CsCl-type ScAl(110) with one adsorbed N atom per cell (128 Å² surface cell) was studied in DFT-r2SCAN (remark: the bare face reconstructs in this cell), where its average Al-N bonding distance, added atoms to substrate atoms equals 1.99 Å and its average Sc-N bonding distance, added atoms to substrate atoms equals 2.13 Å.